Simulation summary

bare Pt(111) surface, reaction Hf(NMe2)4 → C8H23HfN4* + H* (by C-H scission; Hf(NMe2)4 = tetrakis(dimethylamido)hafnium) at a full inhibitor layer of butanethiol (bound by BuSH → C4H9S* + ½ H2; 5.4 per nm²), less one molecule per cell,, 1.67 nm² cell, gas at 10 Pa; transition-state theory on optB88-vdW//r²SCAN+rVV10 (remark: not checked against measurements; an unconfirmed saddle; with estimated vibrations); activation energy of the reaction from the adsorbed state, from the local Arrhenius slope at 250 °C: 1.81 eV; common logarithm of the forward reaction rate coefficient (per second, from the adsorbed state) at 250 °C: -8.2; log10 of the probability of reaction per gas-surface collision at 250 °C: -17.1
4H-carborundum, point defect S(C), 4H polytype, charge 0, on the C site with 4 Si at 1.88 to 1.90 Å, atom: C with 4 Si at 1.84 to 1.90 Å, 3.2 Å from the defect; HSE06 ΔSCF on r²SCAN geometries (remark: such values missed their lab check); C 1s XPS chemical shift vs. the equivalent site in the defect-free crystal: 0.31 eV; C 1s XPS chemical shift vs. the mean of all carbon sites in the defect-free crystal: 0.29 eV
a-InGaZnO (In:Ga:Zn = 2:1:3), O atom (bonded to 3 In and 1 Zn; 2.52 Å from the defect) at an O vacancy holding one H (charge +1; as H on metal; the missing O was bonded to 1 In and 2 Zn; nearest metals Zn at 2.0 Å, Zn at 2.2 Å, In at 2.5 Å, Zn at 3.0 Å and In at 3.1 Å); LAK on r²SCAN geometries (remark: such values missed their lab check; a learned potential made the glass; the sign means little, as η is near 1); electric quadrupole coupling constant C_Q of the O-17 nucleus: -1.68 MHz
amorphous SiO2 with 4.1 OH per nm², reaction [C4H10O3P]* + Ru(dmbd)(CO)3 → [C4H10O3P]Ru(dmbd)(CO)2* + CO (Ru(dmbd)(CO)3 = tricarbonyl(2,3-dimethylbutadiene)ruthenium) at a full inhibitor layer of butylphosphonic acid (bound by BuPO3H2 + OH* → PC4H10O3* + H2O; 3.4 per nm²), 1.45 nm² cell, gas at 10 Pa; transition-state theory on r²SCAN+rVV10 (remark: not checked against measurements; an unconfirmed saddle; one patch of a glass that a learned potential made; the slab has a lower form; with estimated vibrations); activation energy of the reaction from the adsorbed state, from the local Arrhenius slope at 250 °C: 1.42 eV; log10(ν / s⁻¹) of the reaction out of the adsorbed state at 250 °C: 13.6; common logarithm of the forward reaction rate coefficient (per second, from the adsorbed state) at 250 °C: -0.1; log10 of the rate constant of the reverse reaction in s⁻¹ at 250 °C: 11.0; log10 of the probability of reaction per gas-surface collision at 250 °C: -13.9
Be + Pt system (two neutral atoms in free space), lowest electronic state found, head-on collision, by centre-of-mass energy; scalar-relativistic CCSD(T) (remark: not checked against measurements); closest-approach distance at 300 eV: 0.588 Å; closest-approach distance at 1000 eV: 0.3935 Å; closest-approach distance at 3000 eV: 0.2521 Å
[PbCl2(H2O)] in water, trigonal pyramidal, singlet; B3LYP-D4/C-PCM with no outer waters; d(Pb–Cl): 2.661 Å; length of the Pb–O(aqua) bond: 2.533 Å
hydrogen-terminated Si(001) 2×1 surface, band of the twist of SiH2 bonded to two Si (2 modes per cell) at the reacting site before the step H* + H* → H2(g) (with both atoms from the first of two neighbouring top atoms that aren't dimerised (SiH-H and SiH-H); each site atom also has an outer H), 2.4 nm² cell; rev-vdW-DF2; intensity-weighted band center in the harmonic approximation: 581 cm⁻¹
amorphous ternary oxide containing indium and gallium in a mole ratio of 3 to 1, Ga atom (bonded to 5 O; 2.39 Å from the defect) at interstitial H (charge +1; as a hydroxyl; nearest metals Ga at 2.4 Å, In at 2.5 Å, Ga at 2.5 Å, In at 2.6 Å and In at 3.3 Å); r²SCAN (remark: not checked against measurements; a learned potential made the glass; without the cell's charged background, about 0.2 eV higher per unit of positive charge; with the core hole its sign may differ); initial-state ΔBE(Ga 1s) vs. the Ga mean in the defect-free film: -0.02 eV; defect-induced initial-state shift in the Ga 1s binding energy of the same atom: 0.19 eV
monoclinic (P21/c) ZrO2 where Gd occupies 3.12% of the cation sites and F occupies 1.56% of the anion sites, stress-free, one quasi-random Zr31GdO63F cell; r²SCAN+rVV10; effective number of nearest neighbors of Gd: 6.9; mean interatomic distance from Gd to its bonded neighbors: 2.273 Å; effective number of nearest neighbors of Zr: 6.7; mean interatomic distance from Zr to its bonded neighbors: 2.143 Å; effective number of nearest neighbors of O: 3.4; mean interatomic distance from O to its bonded neighbors: 2.146 Å
a-InGaZnO (In:Ga:Zn = 3:1:1), O atom (neighbours In at 2.09 Å (which has 5 O), In at 2.12 Å (5 O), In at 2.12 Å (5 O); 2.35 Å from the defect) at an O vacancy (charge 0; the missing O was bonded to 3 In and 1 Ga; nearest metals In at 1.7 Å, Ga at 1.7 Å, In at 2.6 Å, In at 2.8 Å and In at 3.5 Å); HSE06 on r²SCAN geometries (remark: such values missed their lab check; a learned potential made the glass); electric quadrupole coupling constant C_Q of the O-17 nucleus: 5.00 MHz; EFG asymmetry parameter η: 0.55
Mn + Se system (two neutral atoms in free space), lowest electronic state found, head-on collision, by centre-of-mass energy; scalar-relativistic CCSD(T) (remark: not checked against measurements; less sure, as one determinant describes the pair poorly); closest-approach distance at 100 eV: 1.016 Å
cyclo[CH2CH2CH2CH2CH2]_ads → cyclo[CH2CH2CH2CH2CH]_ads + H_ads at the tungsten (110) surface; RPBE//rev-vdW-DF2 (remark: not checked against measurements); reaction energy with each species adsorbed separately: -0.32 eV
a-InGaZnO4 cooled at a rate of 3 × 10¹² K/s, O atom (bonded to 2 In and 1 Zn; 3.19 Å from the defect) at interstitial H (charge +1; as a hydroxyl; nearest metals Ga at 2.3 Å, Ga at 2.7 Å, In at 2.8 Å, Zn at 2.9 Å and In at 3.0 Å); r²SCAN (remark: such values missed their lab check; a learned potential made the glass; includes a lasting rearrangement of the glass); electric quadrupole coupling constant C_Q of the O-17 nucleus: 5.00 MHz; EFG asymmetry parameter η: 0.21
the aqueous equilibrium [WO2(C3H3O4)(OH)(H2O)] ⇌ [WO2(C3H2O4)(OH)(H2O)]⁻ + H⁺, ligand, in any protonation state: malonate; PBE0-D3(BJ)/SMD//B3LYP-D4 with 12 explicit outer waters (remark: the same calculation in ωB97M-V/SMD missed its lab check; the method's mean absolute error on like measurements is 2.2 log units); acid ionization constant (pK_a) at 25 °C: -1.9
monoclinic zirconium oxide [P2_1/c, monoclinic], point defect Zr(i), charge -1, spin 1/2, about C1 symmetry, nucleus: O with 4 Zr at 2.14 to 2.26 Å, 2.15 Å from the atom with the most spin; DD-PBE0 on HSE06 geometries; isotropic hyperfine parameter a for ¹⁷O: -5.31 MHz; anisotropic ¹⁷O hyperfine coupling constant b (A∥ = a + 2b): -2.31 MHz; spin-up minus spin-down electron count in the atom's Voronoi cell: 0.017 electrons
In,Ta-codoped polar orthorhombic HfO2 (Pca2₁) with 6.25% In and 6.25% Ta on the cation sites, stress-free, one quasi-random Hf28In2Ta2O64 cell, single domain, axis 1 the long one and 3 along the polarization as counted from fluorite; LDA (remark: not checked against measurements); piezoelectric charge coefficient (d33): -2.5 pm/V; piezoelectric charge coefficient (d31): -2.2 pm/V; piezoelectric charge coefficient (d32): -1.5 pm/V; piezoelectric charge coefficient (d15): -1.8 pm/V; piezoelectric charge coefficient (d24): 7.5 pm/V; d33,f with in-plane substrate clamping, along c: -3.76 pm/V
product complex of the gas-phase reaction Si(OCH3)3(CH2CH2CH3) + Si(OH)3(Si(OH)3) → Si(OCH3)2(Si(OH)3)(CH2CH2CH3) + Si(OH)3(OCH3), singlet; second reactant: a molecular model of an oxygen vacancy, which is an Si-Si bond; surface modeled: silica; ωB97X-D3(BJ); d(Si–O) for the bond formed by the reaction: 1.64 Å; Si-O MBO (bond formed on reaction): 1.08
SiCl4 adsorbed on bare zinc-blende ZnS(110), coverage 0.82 per nm², intact; rev-vdW-DF2//r²SCAN+rVV10 (remark: the same calculation in r2SCAN+rVV10 missed its lab check; at best metastable, as a reacted form is lower in r2SCAN+rVV10); binding energy to the surface (negative if bound): -0.46 eV
bare Ru(0001) surface, reaction Ru(tmm)(CO)3 → C7H5O3Ru* + H* (by C-H scission; Ru(tmm)(CO)3 = tricarbonyl(trimethylenemethane)ruthenium), 1.01 nm² cell, gas at 10 Pa; transition-state theory on r²SCAN+rVV10 (remark: this method missed its lab check on sticking probabilities; assumes that the H is carried off; the adsorbed molecule has a nearly broken bond; with estimated vibrations); log10(r_net / s⁻¹) per site at 150 °C, competing reactions neglected: 4.2; log10(r_net / s⁻¹) per site at 250 °C, competing reactions neglected: 4.2; log10(r_net / s⁻¹) per site at 350 °C, competing reactions neglected: 4.1; log10(r_net / s⁻¹) per site at 450 °C, competing reactions neglected: 4.1
gaseous Mo(CO)(CNMe)⁺, cation of: carbonyl(methyl isocyanide)molybdenum; ωB97M-V//ωB97X-D3(BJ); 2S+1 (ground state): 6
Ca-Hf co-doped h-BN-like GaN (16.7% Ca, 16.7% Hf of cation sites), constrained to be planar, stress-free, one quasi-random Ga32Ca8Hf8N48 cell; HSE06 on r²SCAN+rVV10 geometries (remark: not checked against measurements); ΔE_v relative to wurtzite (anion alignment): 0.19 eV; E_CBM − E_CBM(wurtzite), aligned at the anions: 0.06 eV
P-substituted SiGe (F-43m, 0.926% P occupancy on the Ge site, 2.2×10²⁰ cm⁻³), ordered alloy, periodic array of neutral dopants, at the undoped r2SCAN lattice; r²SCAN (remark: not checked against measurements); mean lattice strain Δa/a on cell relaxation: -0.057 %; ratio of linear lattice strain to dopant concentration, ε/N: -2.64 Å^3; theoretical band gap change due to dopant-induced lattice strain alone: -0.003 eV
(001) surface of SnF4, reaction Sn* + 4 F* + 2 Hacac(g) → Sn vacancy + SnF2(acac)2(g) + 2 HF(g) at a top Sn atom (originally bonded to 6 F), 1.65 nm² cell; RPBE//r²SCAN+rVV10 (remark: r2SCAN+rVV10 missed its lab check on which materials etch); ΔE_overall per atom removed: 1.22 eV
wurtzite-structure ZnO, (0001) film at 0% biaxial strain, lowest unconstrained path found for polarization reversal in 48 formula units; HSE06 on r²SCAN+rVV10 geometries (remark: not checked against measurements); polarisation switching barrier: 60.4 meV per formula unit